First-principles data

Q: What does r2SCAN molecular dynamics give for the Al primary knock-on atom (PKA) in AlAs (aluminum arsenide) (F-43m) (PKA bonded to 4 As, 144-atom supercell, T = 0 K, recoil about 3° off [100] and 53° from the direction to a bonded neighbor, impact parameter 1.8 Å with the As atom 4.3 Å ahead, single trajectory at a PKA energy of 24.8 eV)?
A: The potential energy over the perfect crystal's (at 36.62 fs) is 15.15 eV, the potential energy over the perfect crystal's (at 53.39 fs) is 11.48 eV, the potential energy over the perfect crystal's (at 81 fs) is 15.87 eV, the potential energy over the perfect crystal's (at 123.14 fs) is 17.37 eV, the potential energy over the perfect crystal's (at 180.36 fs) is 14.11 eV and the potential energy over the perfect crystal's (at 272.59 fs) is 11.59 eV.

Task: estimate the r2SCAN molecular dynamics result for the Ga primary knock-on atom (PKA) in GaSb (gallium antimonide) (F-43m) (PKA bonded to 4 Sb, 144-atom supercell, T = 0 K, recoil about 3° off [100] and 53° from the direction to a bonded neighbor, impact parameter 2.0 Å with the Sb atom 4.7 Å ahead, single trajectory at a PKA energy of 13.1 eV).
Answer: potential energy over the perfect crystal's (at 6.76 fs) 0.62 eV, potential energy over the perfect crystal's (at 8.67 fs) 0.98 eV, potential energy over the perfect crystal's (at 12.59 fs) 1.84 eV, potential energy over the perfect crystal's (at 18.79 fs) 3.16 eV, potential energy over the perfect crystal's (at 25.42 fs) 4.00 eV and potential energy over the perfect crystal's (at 39.62 fs) 4.02 eV

Q: What does RPBE on r2SCAN geometries give for the B primary knock-on atom (PKA) in BN (boron nitride) (F-43m) (184-atom simulation box at 0 K, one trajectory at recoil energy 27.1 eV, 4 bonded N neighbours, knock-on direction tilted approx. 3° from [110] and 38° from the direction towards one of them, B atom 2.5 Å forward along the recoil axis and 0.1 Å off it) (remark: not checked against measurements)?
A: The potential energy over the perfect crystal's (at the trajectory's highest frame) is 22.08 eV.

Task: estimate the r2SCAN molecular dynamics result for the C primary knock-on atom (PKA) in SiC (silicon carbide) (P63mc) (4H stacking, 192-atom box at 0 K, single recoil event with 32.6 eV transferred to an atom bound to 4 silicon atoms on one of the crystallographically distinct sites, knock-on direction tilted about 3° from [10-10] and 59° from aiming at a bonded neighbour, with the Si atom 3.5 Å ahead lying 0.7 Å off the recoil line).
Answer: potential energy over the perfect crystal's (at 2.46 fs) 2.68 eV, potential energy over the perfect crystal's (at 3.45 fs) 4.44 eV, potential energy over the perfect crystal's (at 4.99 fs) 6.97 eV, potential energy over the perfect crystal's (at 7.16 fs) 10.12 eV, potential energy over the perfect crystal's (at 10.71 fs) 14.74 eV and potential energy over the perfect crystal's (at 16.41 fs) 19.04 eV

Q: What does RPBE on r2SCAN geometries give for the Te primary knock-on atom (PKA) in Sb2Te3 (antimony telluride) (tetradymite-type host, struck atom bonded to 6 Sb, 140-atom supercell, 0 K, lattice from r2SCAN+rVV10, kick about 3° from [10-10], 36° from a neighbour bond, straight-line path 1.9 Å from the Sb atom 2.6 Å ahead, one MD trajectory after a 10.9 eV recoil) (remark: not checked against measurements)?
A: The potential energy over the perfect crystal's (at the trajectory's highest frame) is 7.80 eV.

Task: estimate the r2SCAN molecular dynamics result for the S primary knock-on atom (PKA) in MoS2 (molybdenum disulfide) (2H stacking, PKA with 3 bonded Mo, 150-atom cell, 0 K, lattice from r2SCAN+rVV10, launched along [-1 0.24 0.76 0.03] (38° from a bonded neighbour), path 0.9 Å from the S atom 3.0 Å in front, one trajectory with 18.8 eV recoil energy).
Answer: potential energy over the perfect crystal's (at 4.27 fs) 1.45 eV, potential energy over the perfect crystal's (at 5.37 fs) 2.34 eV, potential energy over the perfect crystal's (at 7.67 fs) 4.71 eV, potential energy over the perfect crystal's (at 11.56 fs) 8.12 eV, potential energy over the perfect crystal's (at 17.62 fs) 7.95 eV and potential energy over the perfect crystal's (at 27.36 fs) 7.70 eV

Task: estimate the r2SCAN molecular dynamics result for the N primary knock-on atom (PKA) in GaN (gallium nitride) (P63mc) (WZ, 4 bonds to Ga, 192-atom cell, 0 K, knock-on ≈3° off [000-1], 3° from head-on with a bonded atom, impact parameter b = 0.1 Å to Ga 1.9 Å ahead, E_PKA = 74 eV, single run) (remark: the pseudopotentials are a few % off in the closest collision).
Answer: potential energy over the perfect crystal's (at 26.28 fs) 27.16 eV, potential energy over the perfect crystal's (at 38.68 fs) 32.26 eV, potential energy over the perfect crystal's (at 57.78 fs) 42.60 eV, potential energy over the perfect crystal's (at 87.9 fs) 51.10 eV, potential energy over the perfect crystal's (at 131.81 fs) 47.10 eV and potential energy over the perfect crystal's (at 194.32 fs) 32.36 eV

Task: estimate the r2SCAN result for the Mg primary knock-on atom (PKA) in MgO (magnesium oxide) (Fm-3m) (one 74 eV recoil event along [-1 0.09 0.76] in a 184-atom cell at 0 K, 6-fold coordinated by O, launched 37° from the vector to a bonded neighbour, initial line of flight passing 0.5 Å from the Mg atom 2.9 Å ahead) (remark: not checked against measurements).
Answer: potential energy over the perfect crystal's (at the trajectory's highest frame) 44.89 eV

Q: What does HSE06 on r2SCAN geometries give for a recoiling In atom in InP (F-43m) (bonded to 4 P, 144-atom cell at 0 K, kicked along [0.34 0.92 -1], 49° from pointing at a bonded neighbour, on a line that passes 1.0 Å from the In atom 4.0 Å ahead, one trajectory after a recoil of 14.3 eV) (remark: not checked against measurements)?
A: The potential energy over the perfect crystal's (at the trajectory's highest frame) is 11.28 eV.

Task: estimate the r2SCAN result for the Hf primary knock-on atom (PKA) in HfO2 (hafnium oxide) (monoclinic baddeleyite, a < b < c, β = 99°, bonded to 7 O, 192-atom supercell at 0 K, recoil along [0.39 -0.19 -1], 57° from pointing at a bonded neighbour, impact parameter 1.2 Å to the O atom 3.5 Å ahead, single trajectory at 42.8 eV recoil energy) (remark: not checked against measurements; may be off, as a trajectory didn't conserve energy well).
Answer: potential energy over the perfect crystal's (at the trajectory's highest frame) 30.04 eV